DFT results

With ωB97X-D3(BJ), we obtain for the gas-phase silylation MoH2Cp2 + SiHCl3 → MoH(SiCl3)Cp2 + H2 a distance between the newly bonded Mo and Si atoms in the first product of 2.45 Å, a Mo–Si Mayer bond order in the first product (new bond) of 0.93, a net atomic charge of Mo in the first product by Hirshfeld partitioning of 0.32 e, a H–H bond distance (new bond, second product) of 0.76 Å and a MBO(H–H) for the new bond in product 2 of 1.00.